Computed values

Crystal	Case	Theory	Remark	pre-reaction adsorption energy (negative = energetically favorable) [eV]	Final-state energy referenced to the separated reactants [eV]
otherwise H-passivated Si(110) surface	reaction SiF4(g) → SiF3* + F* (dissociative adsorption) at two bonded surface atoms (bare Si and bare Si), cell area 1.25 nm²	RPBE//r²SCAN+rVV10	not checked against measurements	0.15	-1.25